Simulation summary

Compound; Symmetry; Case; Functional; Result
TaV6; I4/mmm, No. 139; in the TaNb6 lattice; LDA; density of states within about 0.2 eV of the Fermi level 2.306 states/eV per atom
MgLa2FeO6; C2/m, No. 12; 4 GPa; PBEsol+SOC; "density of states within about 0.2 eV of the Fermi level 0.519 states/eV per atom; largest spin moment on one atom 1.663 μB; largest orbital moment on one atom, in size 0.063 μB"
CaAg6Ge2; P4/mmm, No. 123; ε_biax = +2% in the (001) plane; r²SCAN; "density of states within about 0.2 eV of the Fermi level 0.256 states/eV per atom; energy relative to the unstrained cell 3.978 meV/atom; mean in-plane stress, positive in tension 1.571 GPa"
AlRuNi2C; P4/mmm, No. 123; -; PBEsol; "density of states within about 0.2 eV of the Fermi level 0.498 states/eV per atom; shear modulus (Hill average) 103.3 GPa; Young's modulus (Hill average) 271.3 GPa; elastic constant C11 395.1 GPa; elastic constant C12 170.4 GPa; elastic constant C13 129.4 GPa"
Mn2Fe3Sn3; Pmmm, No. 47; in the Mn2Fe3Ga3 lattice; PBEsol; "density of states within about 0.2 eV of the Fermi level 0.751 states/eV per atom; spin polarisation near the Fermi level -47.82 %; largest spin moment on one atom 2.245 μB"
Sc4ZrAg; P4/mmm, No. 123; +2.4% biaxial strain parallel to (001), zero out-of-plane strain; HSE06; "density of states within about 0.2 eV of the Fermi level 0.820 states/eV per atom; energy relative to the unstrained cell 12.60 meV/atom; mean in-plane stress, positive in tension 3.384 GPa"
SrCu4Ge3; P4/mmm, No. 123; -; HSE06; density of states within about 0.2 eV of the Fermi level 0.305 states/eV per atom
In3Se; Imm2, No. 44; -; r2SCAN+SOC; "density of states within about 0.2 eV of the Fermi level 0.313 states/eV per atom; mean Fermi velocity 9.148 10⁵ m/s"
MgLaCo2Sb2; P-3m1, No. 164; -; PBEsol+SOC; density of states within about 0.2 eV of the Fermi level 0.663 states/eV per atom
Sc3RuIr2Al3; P-62m; -2.4% uniaxial strain along [0001]; r²SCAN; "density of states within about 0.2 eV of the Fermi level 0.745 states/eV per atom; energy relative to the unstrained cell 3.379 meV/atom; uniaxial stress, positive in tension -2.760 GPa"
Nb2Re7; P-3m1, No. 164; in the V2Re7 lattice; TM; density of states within about 0.2 eV of the Fermi level 0.794 states/eV per atom
RbPdF6; R-3m, No. 166; -; PBEsol; density of states within about 0.2 eV of the Fermi level 1.356 states/eV per atom